DFT results

amorphous Al2O3 with 7.2 OH per nm², reaction SiMe2(NMe2)2 → SiMe2(NMe2)* + NMe2* (with one of the surface's OH pulled off it and onto the Si in the product's settled form, so that the unit has no bond to the surface; SiMe2(NMe2)2 = bis(dimethylamino)dimethylsilane), 1.11 nm² cell
functional: HSE06-D3(BJ)//r²SCAN+rVV10
remark: r2SCAN+rVV10 missed its lab check on barriers; one patch of a glass that a learned potential made; other bonds change too; the saddle covers only part of the step; the slab has a lower form
surface reaction barrier starting from the adsorbed state: 1.74 eV
transition-state level, with the zero of energy at the separated reactants: 0.34 eV

amorphous HfO₂ surface bearing 6.7 OH groups per nm², reaction HfCl4 → HfCl3* + Cl* at a full inhibitor layer of methanethiol (bound by MeSH + OH* → CH3S* + H2O; 3.3 per nm²), less one molecule per cell,, A = 1.19 nm², P = 10 Pa
functional: transition-state theory on ωB97M-V//r²SCAN+rVV10
remark: not checked against measurements; one patch of a glass that a learned potential made; with estimated vibrations
log10 of the rate constant from the adsorbed state in s⁻¹ at 250 °C: 5.0

pristine TiN(100), bis(N,N'-diisopropylacetamidinato)manganese adsorbed, A = 1.78 nm² per cell
functional: r²SCAN+rVV10
nearest-neighbour distance from the molecule's Mn to surface N: 2.06 Å
nearest-neighbour distance from the molecule's N to surface Ti: 2.43 Å
percentage elongation of the most stretched Mn-N bond of the adsorbate: 11 %
net molecular charge in the adsorbed state (Bader partitioning): -0.27 e

β-phase Si₃N₄(0001) covered by 6.0 OH and 6.0 NH per nm², (benzene)(1,3-cyclohexadiene)ruthenium adsorbed, A = 1.50 nm², P = 10 Pa
functional: transition-state theory on optB88-vdW//r²SCAN+rVV10
remark: not checked against measurements; the slab has a lower form
log10 of the equilibrium fractional coverage by the intact molecule at 250 °C, ignoring reactions: -6.8

bare W(110), reaction C2H3O2* → C2H3O* + O* at a full inhibitor layer of acetic acid (bound by AcOH → C2H3O2* + ½ H2; 7.4 per nm²), 1.48 nm² cell
functional: transition-state theory on r²SCAN+rVV10
remark: this method missed its lab check on layers' densities and losses; the products may lie far above their lowest places; with estimated vibrations
log10(k_rev/s⁻¹) at 250 °C: 11.1

Si(100)-(2×1), with one NH2 and one H on each dimer, and every NH2 on the same side of the row versus amorphous SiO2 with 4.1 OH per nm², initial uptake of MoOCl4 with no inhibitor, precursor at 10 Pa
functional: transition-state theory on r²SCAN+rVV10 (no better than guessing on published processes)
remark: this method missed its lab check on sticking probabilities; first steps on ideal surfaces, not a film's selectivity; one patch of a glass that a learned potential made; the slab has a lower form; this approach missed its lab check on selectivity
log₁₀ uptake-rate ratio, nitrided Si to SiO₂, at 250 °C: 1.2
log₁₀ uptake-rate ratio, nitrided Si to SiO₂, at 400 °C: 1.6
log₁₀ uptake-rate ratio, nitrided Si to SiO₂, at 550 °C: 1.8

hydroxylated wurtzite ZnO(0001), with 5.6 bridging OH per nm², reaction Mo(CO)6 → Mo(CO)5* + CO, 1.08 nm² cell, gas at 10 Pa
functional: transition-state theory on optB88-vdW//r²SCAN+rVV10
remark: r2SCAN+rVV10 missed its lab check on sticking probabilities; the polar slab has an unscreened field
Arrhenius activation energy for reaction from the adsorbed state (250 °C): 0.86 eV
log10 of the rate constant from the adsorbed state in s⁻¹ at 250 °C: 4.9
log10(k_rev/s⁻¹) at 250 °C: 5.2
log10 γ (γ = reaction probability per collision) at 250 °C: -7.6

bare Ta(110), reaction MoF6 → MoF4* + F* + F*, 1.23 nm² cell, gas at 10 Pa
functional: transition-state theory on rev-vdW-DF2//r²SCAN+rVV10
remark: this method missed its lab check on sticking probabilities; a structure isn't fully relaxed; an upper limit; its electronic state is in doubt; no saddle was found; other bonds change too; the adsorbed molecule has a nearly broken bond
log10 of the site-normalized net reaction rate in s⁻¹ at 150 °C, with competing channels neglected: 4.2
log10 of the site-normalized net reaction rate in s⁻¹ at 250 °C, with competing channels neglected: 4.2
log10 of the site-normalized net reaction rate in s⁻¹ at 350 °C, with competing channels neglected: 4.2
log10 of the site-normalized net reaction rate in s⁻¹ at 450 °C, with competing channels neglected: 4.1

clean (111) facet of Cu, reaction Ru(chd)(CO)3 → Ru(CO)3* + chd* (Ru(chd)(CO)3 = tricarbonyl(1,3-cyclohexadiene)ruthenium) at a full inhibitor layer of aniline (bound by aniline → C6H6N* + ½ H2; 5.4 per nm²), A = 1.48 nm², P = 10 Pa
functional: transition-state theory on rev-vdW-DF2//r²SCAN+rVV10
remark: not checked against measurements; a surface atom is drawn up, over an unknown barrier; from a constrained structure, not a true saddle; the final products' energy is unknown; with estimated vibrations
log10 of the site-normalized net reaction rate in s⁻¹ at 150 °C, with competing channels neglected: -34.4
log10 of the site-normalized net reaction rate in s⁻¹ at 250 °C, with competing channels neglected: -27.9
log10 of the site-normalized net reaction rate in s⁻¹ at 350 °C, with competing channels neglected: -23.4

amorphous MoO₃ surface bearing 4.1 OH groups per square nanometer, a model of the native oxide on Mo metal, reaction [C2H5O]* + HfCl4 → Cl* + [C2H5O]HfCl3 at a full inhibitor layer of ethanol (bound by EtOH + OH* → C2H5O* + H2O; 3.4 per nm²), A = 1.46 nm² per cell
functional: ωB97M-V//r²SCAN+rVV10
remark: not checked against measurements; one patch of a glass that a learned potential made
reaction energy before product desorption, relative to the separated reactants: -0.96 eV
overall reaction energy, separated reactants to separated products: 0.05 eV

amorphous SiO₂ surface bearing 4.1 OH groups per nm², reaction O-H* + Ru(EtCp)(dmpd) → O-Ru(EtCp)* + Hdmpd (Ru(EtCp)(dmpd) = (2,4-dimethylpentadienyl)(ethylcyclopentadienyl)ruthenium) at a full inhibitor layer of (dimethylamino)trimethylsilane (bound by SiMe3(NMe2) + H* → SiC3H9* + C2H7N; 2.8 per nm²), less one molecule per cell,, A = 1.45 nm², P = 10 Pa
functional: transition-state theory on optB88-vdW//r²SCAN+rVV10
remark: not checked against measurements; from a constrained structure, not a true saddle; one patch of a glass that a learned potential made; the slab has a lower form; the top may be a constrained point on the way into the layer; with estimated vibrations
log10 of the site-normalized net reaction rate in s⁻¹ at 150 °C, with competing channels neglected: -11.9
log10 of the site-normalized net reaction rate in s⁻¹ at 250 °C, with competing channels neglected: -10.1
log10 of the site-normalized net reaction rate in s⁻¹ at 350 °C, with competing channels neglected: -8.8

wurtzite CoO(0001) with 5.7 bridging OH per nm² (a model of cobalt's native oxide), carrying the product of MoO2Cl2 → MoO2Cl* + Cl*, reaction MoO2Cl* + H2 → MoHOCl(OH)*, 1.40 nm² cell, gas at 10 Pa
functional: transition-state theory on r²SCAN+rVV10
remark: not checked against measurements; other bonds change too; with estimated vibrations
log10(ν / s⁻¹) of the reaction out of the adsorbed state at 250 °C: 10.5
log10 of the rate constant from the adsorbed state in s⁻¹ at 250 °C: -3.8